Task: estimate the HSE06 on r2SCAN+rVV10 geometries result for HfO2, polar orthorhombic phase (Pca21) (coherent with the (001) plane of the polar phase at -2% biaxial strain, in its own most stable orientation) (remark: not checked against measurements).
Answer: calculated energy gap 6.11 eV

Q: What does r2SCAN give for antipolar orthorhombic Hf0.5Zr0.5O2 (Pbca) with 6.25 cat.% Gd, 3.12 cat.% Ti and charge-compensating oxygen vacancies (1.56% of O sites) (unstressed, disorder represented by a single Zr15Hf14Gd2TiO63 quasirandom cell) (remark: not checked against measurements; 4f levels left out)?
A: The calculated energy gap (counting any defect levels) is 3.63 eV.

Task: estimate the r2SCAN+rVV10 result for perovskite BaZrO3 ((001) film at +1% biaxial strain, space group Fmmm) (remark: not checked against measurements; its symmetry isn't settled).
Answer: calculated energy gap 3.66 eV

Task: estimate the HSE06 on r2SCAN+rVV10 geometries result for In/Ta co-substituted rutile TiO2 (1 In and 1 Ta per 8 f.u., each replacing one Ti) (stress-free P1 structure, lowest-energy arrangement identified) (remark: not checked against measurements; functionals give different space groups).
Answer: calculated energy gap 3.59 eV

Q: What does LDA give for a rutile TiO2 supercell (8 formula units) with 1 Zr substituting for Ti ((110) epi layer, fully strained to MoO2, sp. gr. C1m1) (remark: not checked against measurements; for one orientation of the dopants)?
A: The calculated energy gap is 2.08 eV.

Q: What does r2SCAN+rVV10 give for lanthanum and tantalum co-doped tetragonal-phase HfO2 (P42/nmc), at 6.25% and 6.25% of cation sites, respectively (-2% biaxial strain relative to the polar phase's (001) plane, lowest-energy orientation for this phase, one Hf28La2Ta2O64 SQS cell) (remark: not checked against measurements; the tetragonal cell is distorted, and is tetragonal only on average)?
A: The calculated energy gap (counting any defect levels) is 4.41 eV.

Task: estimate the HSE06 on r2SCAN+rVV10 geometries result for wurtzite AlN with 66.7% Ga on the cation sublattice (σ = 0, Ga32Al16N48 SQS (one configuration), lowest path found for P reversal of 48 f.u., no constraint on the path).
Answer: calculated energy gap (at the transition state) 3.73 eV

Q: What does HSE06 on r2SCAN+rVV10 geometries give for the antipolar Pbca phase of Hf0.5Zr0.5O2 with Ca substituted on 3.12% of the cation sites and 1.56% of the O sites vacant for charge compensation (-2% biaxial strain relative to the polar phase's (001) plane, lowest-energy orientation for this phase, one Zr16Hf15CaO63 SQS cell) (remark: not checked against measurements)?
A: The calculated energy gap (counting any defect levels) is 5.48 eV.

Task: estimate the PBEsol result for cerium-doped HfO2, monoclinic P21/c polymorph, 6.25% cation-site doping (+3% biaxial strain relative to the polar phase's (111) plane, lowest-energy orientation for this phase, one Hf30Ce2O64 SQS cell) (remark: not checked against measurements).
Answer: calculated energy gap (counting any defect levels) 2.26 eV

Task: estimate the LDA result for t-ZrO2 (space group P42/nmc) co-doped with 12.5% La and 6.25% Ti on cation sites plus 3.12% compensating V_O per O site (unstressed, disorder represented by a single Zr26La4Ti2O62 quasirandom cell) (remark: not checked against measurements; the tetragonal cell is distorted, and is tetragonal only on average).
Answer: calculated energy gap (counting any defect levels) 3.25 eV

Q: What does HSE06 on r2SCAN+rVV10 geometries give for polar Pca2₁ Hf0.5Zr0.5O2 containing Mg on 3.12% of cation sites together with compensating O-site vacancies on 1.56% of O sites ((111) film, εxx = εyy = 0%, single SQS cell (Zr16Hf15MgO63), lowest unconstrained switching pathway found, 32 f.u. switched)?
A: The calculated energy gap (at the transition state) is 5.66 eV.

Task: estimate the PBEsol result for Lu-doped rocksalt GaN with 33.3% of the cation sites substituted (unstressed, disorder represented by a single Ga32Lu16N48 quasirandom cell) (remark: the same calculation in HSE06 missed its lab check).
Answer: calculated energy gap (counting any defect levels) 1.49 eV

Q: What does HSE06 on r2SCAN+rVV10 geometries give for wurtzite Al0.83Sc0.17N with 33.3% Ga on the cation sublattice (unstressed, disorder represented by a single Al24Ga16Sc8N48 quasirandom cell) (remark: this method missed its lab check)?
A: The calculated energy gap (counting any defect levels) is 4.55 eV.

Q: What does HSE06 on r2SCAN+rVV10 geometries give for wurtzite AlN co-doped with Li (4.17% of cation sites) and Ti (8.33% of cation sites) (σ = 0, Al42Ti4Li2N48 SQS (one configuration), lowest path found for P reversal of 48 f.u., no constraint on the path)?
A: The calculated energy gap (at the transition state) is 3.56 eV.

Task: estimate the HSE06 on r2SCAN+rVV10 geometries result for polar Pca2₁ ZrO2 containing La on 12.5% of cation sites together with compensating O-site vacancies on 3.12% of O sites ((001) thin film under +2% biaxial strain, one quasirandom Zr28La4O62 supercell) (remark: not checked against measurements; the polar phase is strongly distorted).
Answer: calculated energy gap (counting any defect levels) 5.21 eV

Task: estimate the PBEsol result for zincblende Al0.67Sc0.33N with 8.33% Y cation substitution (unstressed, disorder represented by a single Al28Sc16Y4N48 quasirandom cell) (remark: the same calculation in HSE06 missed its lab check).
Answer: calculated energy gap (counting any defect levels) 2.49 eV

Q: What does r2SCAN give for Pbcn-phase Hf0.5Zr0.5O2 with Y and Ta substituting 3.12% and 3.12% of the cations, respectively (unstressed, disorder represented by a single Hf15Zr15YTaO64 quasirandom cell) (remark: not checked against measurements)?
A: The calculated energy gap (counting any defect levels) is 4.75 eV.

Q: What does HSE06 on r2SCAN+rVV10 geometries give for Sr-doped m-ZrO2 (P21/c), 3.12 cat% Sr, with 1.56% compensating O vacancies (+3% biaxial strain relative to the polar phase's (001) plane, lowest-energy orientation for this phase, one Zr31SrO63 SQS cell) (remark: not checked against measurements)?
A: The calculated energy gap (counting any defect levels) is 5.25 eV.

Q: What does HSE06 on r2SCAN+rVV10 geometries give for wurtzite GaN with Sc on 16.7% of the cation sites ((0001) film at -1% biaxial strain, one quasi-random Ga40Sc8N48 cell, uniform polarization reversal through the layered hexagonal structure)?
A: The calculated energy gap (at the transition state) is 3.39 eV.

Q: What does HSE06 on r2SCAN+rVV10 geometries give for polar orthorhombic (Pca21) ZrO2 with Ba on 6.25% of the cation sites and compensating vacancies on 3.12% of the O sites ((111) film at -2% biaxial strain, one quasi-random Zr30Ba2O62 cell) (remark: not checked against measurements)?
A: The calculated energy gap (counting any defect levels) is 5.23 eV.

Task: estimate the optB86b-vdW result for a bilayer of WSSe (Se-W-S from the bottom) on WSSe (S-W-Se from the bottom) in AbA BaB stacking (sites labeled bottom to top, uppercase for anions and lowercase for cations) (remark: not checked against measurements).
Answer: calculated energy gap 1.41 eV

Q: What does PBEsol give for B-doped rutile TiO2 with 1 B replacing Ti and 1 interstitial H per 8 formula units (stress-free P1 structure, lowest-energy arrangement identified) (remark: not checked against measurements)?
A: The calculated energy gap is 2.18 eV.

Task: estimate the HSE06 on r2SCAN+rVV10 geometries result for polar orthorhombic (Pca21) Hf0.5Zr0.5O2 with La on 6.25% of the cation sites and compensating vacancies on 1.56% of the O sites ((001) film at -2% biaxial strain, one quasi-random Hf15Zr15La2O63 cell, uniform polarization reversal with oxygen crossing the cation planes, through Pbcm).
Answer: calculated energy gap (at the transition state) 5.05 eV

Task: estimate the HSE06 on r2SCAN+rVV10 geometries result for antipolar orthorhombic (Pbca) Hf0.5Zr0.5O2 with Mn on 9.38% of the cation sites and compensating vacancies on 4.69% of the O sites (stress-free, one quasi-random Zr15Hf14Mn3O61 cell) (remark: not checked against measurements).
Answer: calculated energy gap (counting any defect levels) 3.48 eV